| Formula | Case | Theory | Remark | Result |
|---|---|---|---|---|
| unmodified HfO₂(001) in the monoclinic phase | ordered monolayer of the thiol C6H6S (R-SH → RS* + H*, R = phenyl, H* on a surface anion), packing density 3.79 molecules/nm², 2 per supercell | optB88-vdW on rev-vdW-DF2 geometries | this kind of calculation missed its lab check; such changes were mostly too negative | vacuum level shift ΔE_vac on coating, excluding band bending -1.30 eV |
| alpha-phase Al₂O₃ with a clean exposed (0001) plane | ordered monolayer of the thiol C11H24OS (R-SH → RS* + H*, R = 11-hydroxyundecyl, H* on a surface anion), packing density 2.56 molecules/nm², 1 per supercell | r²SCAN+rVV10 on rev-vdW-DF2 geometries | this kind of calculation missed its lab check; such changes were mostly too negative | vacuum level shift ΔE_vac on coating, excluding band bending 0.57 eV |
| adsorbate-free Cu(100) surface | ordered monolayer of the alkyne C14H26 (R-C≡CH → RCC* + ½ H2, R = dodecyl), packing density 5.26 molecules/nm², 2 per supercell | BEEF-vdW on rev-vdW-DF2 geometries | this kind of calculation missed its lab check; such changes were mostly too negative | change in work function after coating (Δφ) -1.86 eV |
| clean anatase TiO₂(101) surface | ordered monolayer of the carboxylic acid C7H6O2 (R-COOH → RCOO* + H*, R = phenyl, H* on a surface anion), packing density 3.45 molecules/nm², 2 per supercell | BEEF-vdW on rev-vdW-DF2 geometries | this kind of calculation missed its lab check; such changes were mostly too negative | vacuum level shift ΔE_vac on coating, excluding band bending -1.46 eV |
| adsorbate-free W(110) surface | ordered monolayer of the phosphonic acid C8H19O3P (R-PO(OH)2 → RPO3* + H2, R = octyl), packing density 3.54 molecules/nm², 1 per supercell | optB88-vdW on rev-vdW-DF2 geometries | this kind of calculation missed its lab check; such changes were mostly too negative; noisy by about 0.05 eV | change in work function after coating (Δφ) -1.56 eV |
| adsorbate-free Mo(110) surface | ordered monolayer of the phosphonic acid C12H24F3O3P (R-PO(OH)2 → RPO3H* + ½ H2, R = 12,12,12-trifluorododecyl), packing density 4.09 molecules/nm², 2 per supercell | BEEF-vdW on rev-vdW-DF2 geometries | this kind of calculation missed its lab check; such changes were mostly too negative | change in work function after coating (Δφ) -0.36 eV |
| adsorbate-free Ru(0001) surface | ordered monolayer of the sulfonic acid C8H18O3S (R-SO3H → RSO3* + ½ H2, R = octyl), packing density 3.97 molecules/nm², 1 per supercell | r²SCAN+rVV10 on rev-vdW-DF2 geometries | this kind of calculation missed its lab check; such changes were mostly too negative | change in work function after coating (Δφ) -2.91 eV |
| unmodified WO₃(001) in the monoclinic phase | ordered monolayer of the carboxylic acid C12H24O2 (R-COOH → RCOO* + H*, R = undecyl, H* on a surface anion), packing density 3.69 molecules/nm², 2 per supercell | optB88-vdW on rev-vdW-DF2 geometries | this kind of calculation missed its lab check; such changes were mostly too negative; protons moved, so the layer isn't quite the equation's product | vacuum level shift ΔE_vac on coating, excluding band bending -1.98 eV |
| bare Cu2O(111) | ordered monolayer of the carboxylic acid C13H23F3O2 (R-COOH → RCOO* + H*, R = 12,12,12-trifluorododecyl, H* on a surface anion), 2.15 molecules per nm², 2 per cell | BEEF-vdW on rev-vdW-DF2 geometries | this kind of calculation missed its lab check; such changes were mostly too negative; a non-stoichiometric surface may be more stable; protons moved, so the layer isn't quite the equation's product; includes a rearrangement of the surface | vacuum level shift ΔE_vac on coating, excluding band bending -0.49 eV |
| bare Au(111) | ordered monolayer of the thiol C12H26S (R-SH → RS* + ½ H2, R = dodecyl), 4.58 molecules per nm², 1 per cell | rev-vdW-DF2 | this kind of calculation missed its lab check; without the metal adatoms that real thiolates bind; such changes were mostly too negative; without the herringbone reconstruction | change in work function after coating (Δφ) -1.43 eV |
| bare TiN(100) | ordered monolayer of the thiol C8H18S (R-SH → RS* + ½ H2, R = octyl), 4.48 molecules per nm², 2 per cell | BEEF-vdW on rev-vdW-DF2 geometries | this kind of calculation missed its lab check; such changes were mostly too negative | change in work function after coating (Δφ) 1.02 eV |